DFT results

Compound  Space group  Method  Result  measured
orthorhombic Sr5Pb4  Pnma, No. 62  DFT-r2SCAN  cell volume per atom 37.6 A^3/atom  -
monoclinic TlAg3Cl2F6  C2/m, No. 12  r2SCAN+SOC  m_orb(Cl) for M ∥ [−0.42 0 1] -0.001 Bohr magnetons; m_orb(Cl) for M ∥ b -0.006 Bohr magnetons  -
Na3Mg2TcO6  C2/m  DFT-r2SCAN  energy above the ground-state hull 1 meV/atom; E_coh 4.68 eV/atom; density ρ 4.03 g/cm³  -
NbV2Rh3  P4/mmm  r2SCAN+SOC  MAE/V 0.12 MJ/m³; magnetic anisotropy energy (MAE) 0.032 meV per magnetic atom  -
zinc-blende CuCl  F-43m  DFT-HSE06  theoretical bandgap energy 2.41 eV  band gap = 3.4 eV (direct)
AgC2N2H4S  P-1  r2SCAN+rVV10  elastic constant C45 2.8 GPa; elastic constant C46 1.6 GPa; elastic constant C56 2.9 GPa  -
Mg2NiRh  Fm-3m  DFT-r2SCAN  theoretical bandgap energy 0.00 eV  -
tetragonal YAuZnGa2  I-4m2, No. 119  DFT-r2SCAN  λ_dip (reflectance) 530 nm; R_min at the reflectivity dip 45 %  -